With DFT-PBE, we obtain for Se$_4$VW [Cmmm, no. 65] (on the lattice of NbWSe4) a magnetization M of 0.13 μ_B/atom.

With PET-OMat-S (machine-learned potential), we obtain for CoCu$_5$MnPd [Pmm2, no. 25] a G$_{Hill}$ of 51.49 GPa, an isotropic Young's modulus in the Voigt–Reuss–Hill (VRH) scheme of 137.5 GPa, a Poisson's ratio (Voigt–Reuss–Hill average) of 0.335, a speed of sound (longitudinal, polycrystalline) of 4.798 km/s, an isotropic aggregate V$_S$ of 2.392 km/s and a Debye temperature from elastic constants of 345.1 K.

With Stillinger-Weber (force field), we obtain for Zn4S2SeTe [P3m1] a C$_{44}$ of 28.38 GPa.

With DFT (r2SCAN), we obtain for MgLaScO4 [I4mm] a calculated minimum direct band gap of 3.342 eV.